r²SCAN+DMFT at 600 K with no U on the anions run on Ca2VO3 (space group Immm), double counting: following, bands: r2scan, kelvin: 600, wavelength: 633 finished: PM-state gap in the DMFT optical-response calculation = 2.4 eV, DMFT reflectance at 633 nm = 12 %, α_DMFT(λ = 633 nm) = 0.0 per μm, threshold energy hν for an absorption coefficient of 5 per μm (insulator, DMFT) = 3.3 eV, DMFT solar absorptance of a 200 nm film = 5.1 %
r²SCAN+DMFT at 600 K with no U on the anions run on HfV₂O₆ (space group Pbcn), double counting: following, bands: r2scan, kelvin: 600, wavelength: 633 (remark: as a metal, which may be false) finished: PM-state gap in the DMFT optical-response calculation = 0.0 eV, DMFT reflectance at 633 nm = 16 %, α_DMFT(λ = 633 nm) = 3.8 per μm, ∫σ_DMFT(ω)dω/∫σ_band(ω)dω for ħω below 0.5 eV = 27 %, DMFT solar absorptance of a flat metal surface = 81 %, visible light transmittance of a 10 nm metal film (DMFT) = 86 %